(2,4-dimethylpentadienyl)(ethylcyclopentadienyl)ruthenium adsorbed on a full inhibitor layer of butylphosphonic acid (bound by BuPO3H2 + OH* → PC4H10O3* + H2O; 0.7 per nm²) on SiOCH, modeled as methylated amorphous SiO2 with 2.8 Si-CH3 and 1.4 OH per nm² (slab cell with a surface area of 1.45 nm²) was studied in ωB97M-V//r²SCAN+rVV10 (remark: not checked against measurements; one patch of a glass that a learned potential made; the slab may have a lower form), where its molecular adsorption energy (negative if bound) equals -0.96 eV. interstitial H in the near-interface region of the Al2O3/Al0.25Ga0.75N(0001) system (4.6 Å into the Al0.25Ga0.75N from interface 1, the Ga face, (0001), of Al0.25Ga0.75N against Al2O3, bonded to 1 N at charge +1, bonded to 1 Al + 2 Ga at charge -1, Fermi level at the VBM of Al0.25Ga0.75N, against H2 molecules) was studied in DFT-HSE06 (remark: one site in one model; the H stays a proton, with its electrons on the stack's own atoms; not checked against measurements), where its formation energy (charge 0) equals 2.86 eV. Within PBEsol ΔSCF on r²SCAN+rVV10 geometries, an N atom (bonded to 2 H and C, and to Ga of the surface; donating an H bond to O) of intact adsorbed aniline on OH-terminated amorphous InGaZnO4 (6.9 OH nm⁻²) (surface coverage 0.86 nm⁻²) (remark: not checked against measurements; one small patch, and a learned potential made the glass; the surface is metastable, as it has a lower form) is found to have a core-level N 1s binding-energy shift (relative to N bonded to 2 H and C in gaseous aniline) of -0.35 eV. Within DFT-r2SCAN, interstitial O near the a-HfO2/a-InGaZnO4 interface (distance to interface 1 = 1.4 Å, in a-InGaZnO4, CN(O) = 1 at q = +2, CN(Ga) = 1 and CN(Zn) = 3 at q = -2) (remark: one site in one model; the glass itself may hold the carrier; includes a wider rearrangement of the stack; the defect moves or rebonds away from this site; the same calculation in HSE06 missed its lab check) is found to have a transition level above valence band of amorphous InGaZnO4 (0/-2) of 1.24 eV. Within DFT (LDA), polar orthorhombic (Pca21) HfO2 with Sc on 3.12% of the cation sites and H on 1.56% of the anion sites (stress-free, one quasi-random Hf31ScO63H cell, single domain, axis 1 the long one and 3 along the polarization as counted from fluorite) (remark: not checked against measurements) is found to have a piezoelectric constant e33 of -1.40 C/m², a piezoelectric constant e31 of -1.22 C/m², a piezoelectric constant e32 of -1.33 C/m², a piezoelectric constant e15 of -0.16 C/m² and a piezoelectric constant e24 of 0.67 C/m². Within LAK ΔSCF on r²SCAN geometries, an In atom (neighbours O at 2.10, 2.12, 2.22, 2.25 and 2.64 Å; H at 1.79 Å; nearest metal Ga at 3.25 Å; 1.79 Å from the defect) at interstitial H (charge -1; as H on metal; nearest metals In at 1.8 Å, Ga at 1.8 Å, Zn at 2.8 Å, Ga at 3.0 Å and In at 3.1 Å) in amorphous oxide with a metal composition of In:Ga:Zn = 2:3:1 (remark: not checked against measurements; a learned potential made the glass; usually not the lowest form at this charge; without the cell's charged background, about 0.2 eV higher per unit of positive charge) is found to have a core-level In 3d binding-energy shift (relative to its element's mean in the defect-free film) of -0.06 eV. Within ωB97M(2) with measured sublimation enthalpies, the reaction Mo(N(CH3)2)4(g) + 3 (CH3)3CNH2(g) → Mo(s) + 3 CH3C(CH2)CH3(g) + HN(CH3)2(g) + 6 HCN(g) + 10 H2(g) (remark: the same calculation in ωB97M-V missed its lab check) is found to have a reaction enthalpy at 298 K of 10.62 eV. Within scalar-relativistic CCSD(T), an isolated pair of neutral C and Zr atoms (lowest electronic state found, classical scattering by the repulsive part of the potential, by centre-of-mass energy) (remark: not checked against measurements; less sure, as one determinant describes the pair poorly) is found to have a momentum-transfer cross section (at 100 eV) of 2.47 Å², a momentum-transfer cross section (at 300 eV) of 1.45 Å², a momentum-transfer cross section (at 1000 eV) of 0.669 Å² and a momentum-transfer cross section (at 3000 eV) of 0.290 Å². Within DFT-r2SCAN, Ti_{Y} in bixbyite Y2O3 (8a site, CN = 6 (O), d_avg = 2.28 Å) (remark: the spin is unsure) is found to have a unpaired electrons (charge +1) of 0.0, a unpaired electrons (charge 0) of 1, a unpaired electrons (charge -1) of 2, a local moment on the Ti atom (charge 0, in its PAW sphere) of 0.88 μB and a local moment on the Ti atom (charge -1, in its PAW sphere) of 1.54 μB. Within PBEsol on r²SCAN geometries, Mg in solid solution in hexagonal WC [P-6m2] (chemical-potential range limited by precipitation of the pure elements or by vacancies forming spontaneously, without other compounds as competing phases) (remark: the same calculation in r2SCAN missed its lab check; may not be converged with the cell's size; this route is in doubt) is found to have an equilibrium activation energy of diffusion by W vacancies, from its most stable site (W-rich) of 9.54 eV and an equilibrium activation energy of diffusion by W vacancies, from its most stable site (C-rich) of 9.05 eV. The reaction N-H* + MoCl5 → N-MoCl4* + HCl at a full inhibitor layer of benzotriazole (bound by benzotriazole + NH2* → C6H4N3* + NH3; 3.4 per nm²) on amorphous Si3N4 with 4.3×10¹⁴ cm⁻² NH2 and 4.3×10¹⁴ cm⁻² NH (slab cell with a surface area of 1.16 nm²) was studied in r²SCAN+rVV10 (remark: not checked against measurements; its edge-sharing tetrahedra may be unusually reactive; one patch of a glass that a learned potential made; other bonds change too; the slab has a lower form), where its reaction energy (from the separated reactants to the separated products) equals 0.81 eV. the gas-phase reaction BH2N(C(CH3)(NCH3))(CH3) → CH3NC(CH3)NCH2 + BH3 was studied in transition-state theory on CCSD(T)//PBE0-D3(BJ) with Lindemann falloff (remark: the same calculation in ωB97M-V missed its lab check on main-group rates; the saddle lies below the separated products), where its log10 of an upper bound on the rate constant in s⁻¹ (300 °C, in 100 Pa of N2) equals -5.2. Off-center S on Au's site in Au [Fm-3m] was studied in r²SCAN + defect scattering theory, where its residual resistivity in the dilute limit equals 10.2 μΩ cm per at.%. Within r²SCAN+rVV10, freestanding monolayer 2H-MoSe2 with N2 at the Se site (remark: the same atoms are lower as another defect; such values missed their lab check) is found to have a transition level above valence band (+1/0) of 0.17 eV, a transition level below conduction band (+1/0) of 1.40 eV, a transition level relative to the vacuum level (+1/0) of -5.41 eV, a transition level above valence band (0/-1) of 1.65 eV, a transition level below conduction band (0/-1) of -0.08 eV and a transition level relative to the vacuum level (0/-1) of -3.93 eV. Si(110), each top Si atom capped by one H, after adsorption of 1.6 HCl nm⁻² (A = 1.25 nm² per surface cell) was studied in r²SCAN+rVV10 (remark: a rebuilt layer, which a real surface needn't reach; from a provisional projection), where its mean H-Si ICOHP (added H bonded to 1 Si) equals -6.26 eV and its mean H-Si bond order ICOBI (added H bonded to 1 Si) equals 0.93. H_i close to the Si(001)–Si4O5N2 boundary (Δz = 2.5 Å into Si from interface 2, 2 Si bonded in the +1 state, 1 Si in the -1 state) was studied in DFT-HSE06 (remark: one site in one model), where its net spin moment (charge state 0) equals 1 μB, its length of the H atom's shortest bond, to Si (charge state 0) equals 1.615 Å, its intrinsic atomic orbital (IAO) charge of the H atom (charge state 0) equals -0.09 e and its largest Hirshfeld spin of one atom, on Si (charge state 0) equals 0.36 μB. Within PBEsol on r²SCAN+rVV10 geometries, a superlattice of alternating (111) layers of rock-salt MgO and CaO (space group R-3m, 1 then 1 cation planes repeated, stress-free, pseudocubic axes c ≥ b ≥ a) (remark: not checked against measurements) is found to have a mean Born effective charge of O along a of -2.20 e, a mean Born effective charge of O along b of -2.20 e and a mean Born effective charge of O along c of -2.20 e. the gas-phase reaction NbF4(OtBu) → NbF4 + OtBu was studied in ωB97M-V//PBE0-D3(BJ) (remark: not checked against measurements), where its bond dissociation enthalpy at 298 K equals 389.5 kJ/mol, its Gibbs energy of reaction at 298 K and 1 bar equals 336 kJ/mol, its Gibbs energy of reaction at 500 K and 1 bar equals 297 kJ/mol and its Gibbs energy of reaction at 700 K and 1 bar equals 258 kJ/mol. An O atom (bonded to 3 In at 2.03 to 2.13 Å) in amorphous In-Ga-Zn oxide (In:Ga:Zn = 1:1:2) (defect-free, quenched sample 1) was studied in r²SCAN with semicore states (remark: such values missed their lab check; a learned potential made the glass), where its quadrupole coupling C_Q of ¹⁷O equals 5.80 MHz. Within DFT-r2SCAN, Si at the Al(111)/TiN(111) coincidence interface with Ti-terminated TiN (one solute per 0.90 nm² of interface, lattice-matched at 13:12 surface cells with a 16.1° twist, mismatch strain of -1.7% and -1.7% taken up by TiN) (remark: this method missed its lab check; an idealized interface, with no sites tried inside the TiN; the fracture surfaces are metastable; the conductor would break within itself first) is found to have a Rice-Wang change in the work of separation per solute atom (negative if embrittling) (solute on the TiN fracture surface) of -0.34 eV and a change in the work of separation per area (solute on the TiN fracture surface) of -0.06 J/m². Within r²SCAN+rVV10, the removal of one surface atom as RhO2(g) on O-covered Rh(100) at a coverage of 27.9 O atoms/nm², starting from the clean surface (A = 1.15 nm² per surface cell) (remark: not checked against measurements; a rebuilt layer, which a real surface needn't reach; an upper bound; its electronic state is in doubt) is found to have a removal energy (at the easiest site found, with any ligands taken from the surface) of 7.39 eV. Within scalar-relativistic r²SCAN, an isolated neutral Co–Nb atom pair (lowest electronic state found, unrestricted calculation) is found to have an expectation value of S² (0.6 Å apart) of 6.01, an expectation value of S² (0.7 Å apart) of 2.09, an expectation value of S² (0.8 Å apart) of 2.12, an expectation value of S² (0.9 Å apart) of 2.19, an expectation value of S² (1 Å apart) of 2.27 and an expectation value of S² (1.1 Å apart) of 1.31. Within scalar-relativistic r²SCAN, an isolated neutral Mo–Os atom pair (energetically lowest electronic state obtained) is found to have an energy of the next electron configuration found above the lowest (1.4 Å apart) of 0.73 eV, an energy of the next electron configuration found above the lowest (1.5 Å apart) of 0.24 eV, an energy of the next electron configuration found above the lowest (1.6 Å apart) of 0.26 eV, an energy of the next electron configuration found above the lowest (1.8 Å apart) of 0.10 eV and an energy of the next electron configuration found above the lowest (2 Å apart) of 0.28 eV. Within PBE0-D3(BJ)//ωB97X-D3(BJ), the gas-phase dissociative ionization e⁻ + Ru(CO)(N2) → Ru(N2) + CO⁺ + 2 e⁻ (remark: not checked against measurements) is found to have a thermochemical threshold energy at 0 K of 16.36 eV.